Computed values

crystal & space group & theory & result \\
\hline
K8I7 & Fm-3m, #225 & r2SCAN+rVV10 & formation enthalpy -1.55 eV per atom \\
Ta4Al2O13 & C2/m, #12 & GGA-PBE & formation enthalpy -2.88 eV per atom \\
fluorite-type MnF2 & - & r2SCAN+U & net magnetic moment per magnetic atom with unconstrained spin directions 0.00 μ_B \\
Ca3MnO4 & Cmc21 & r2SCAN+rVV10 & net magnetic moment μ 0.00 Bohr magnetons per atom \\
Zr2AgNaF11 & C2/m, #12 & r²SCAN & density 3.77 g/cm³; ΔE vs. competing phases 27 meV/atom; E_coh 5.03 eV per atom \\
Be5K2H12 & Cm, #8 & r²SCAN & density 1.09 g/cm³; ΔE vs. competing phases 23 meV/atom; E_coh 2.74 eV per atom \\
Fe4LaB4 & P4_2/n, #86 & GGA-PBE & formation enthalpy -0.42 eV per atom \\
Li2EuBe2Ge2 & R-3m & r2SCAN+rVV10 & bulk modulus B_0 44 GPa \\